## SnS₂ in R-3m, (0001) face, top layer S, then Sn, from the bulk band edges
HSE06 results
ionization energy: 7.31 eV
experiment: SnS2 (P-3m1): ionisation energy = 6.44 eV (single crystal, 300 K, slight surface contamination, possible band bending, XPS)